Simulation summary

MnBe2 (P63/mmc) / DFT-r2SCAN / states at the Fermi level: 0.19 per eV per atom
NbRhGe (F-43m) / DFT-r2SCAN / energy above hull: 7 meV/atom / cohesive energy: 5.91 eV/atom / density: 8.51 g/cm³
PrCuCd (P-62m) / DFT-r2SCAN / nearest neighbours (Cu–Cd): 2.74 Å / nearest neighbours (Pr–Cu): 3.06 Å
Ag4Zn8In (Pmm2) / DFT-r2SCAN / volume: 16.4 Å³ per atom